DFT results

formula; case; theory; remark; TS energy shift, covered minus clean surface, gas-referenced [eV]
Ru(acac)3* ⟶ Ru(acac)2* + acac* over Ru(10-15) at a precoverage of 4.1 CH3 nm⁻²; 1.69 nm² cell, acac: acetylacetonate; RPBE//rev-vdW-DF2; -; 3.22
H abstraction from NH3* forming NH2* and H* on Ir(211) functionalized with 1.6 acac per nm²; 1.82 nm² cell, acac: acetylacetonate; RPBE//rev-vdW-DF2; "the layer has a lower arrangement that the search missed; counts from the reactant's rearranged layer; the search may have missed a lower arrangement of the layer; the clean surface's cell may differ in width"; 0.25
reaction Rh(C2H4)2(Cp)* → Rh(C2H4)2* + (Cp)* on Rh(111) precovered with 5.1 O per nm²; 1.57 nm² of surface per periodic cell; r2SCAN+rVV10//rev-vdW-DF2; "the same calculation in rev-vdW-DF2 missed its lab check on clean surfaces' barriers; the energy of spin polarization is rev-vdW-DF2's; the clean surface's value is doubtful; only an estimate, as no saddle converged; the slab's lower magnetic state isn't used"; 0.46
loss of one O atom from adsorbed HCOOH to the Mo(321) surface, leaving CHOH* and O*, at a CO precoverage of 9.0 per nm²; 1.11 nm² of surface per periodic cell; r2SCAN+rVV10//rev-vdW-DF2; "the same calculation in rev-vdW-DF2 missed its lab check on clean surfaces' barriers; the layer has a lower arrangement that the search missed; the barrier may be too high, as the path starts above the reactants' lowest state; the layer rearranges into a higher form than its reference, and a lower one may exist; the search may have missed a lower arrangement of the layer"; 0.95
reaction Si3H8* → SiH3SiH2* + SiH3* on Si-terminated CoSi2(111) precovered with 2.7 Me-amd per nm²; 1.49 nm² cell, Me-amd: N,N'-dimethylacetamidinate; optB88-vdW//rev-vdW-DF2; "the same calculation in rev-vdW-DF2 missed its lab check on clean surfaces' barriers; the layer has a lower arrangement that the search missed; the barrier may be too high, as the path starts above the reactants' lowest state; the layer rearranges into a higher form than its reference, and a lower one may exist; the clean surface's cell may differ in width"; 0.31
the reaction SiH4* → SiH3* + H* on Si-terminated NiSi2(111) precovered with 13.0 Ni per nm²; 1.15 nm² cell; RPBE//rev-vdW-DF2; it binds differently on the clean surface; -1.90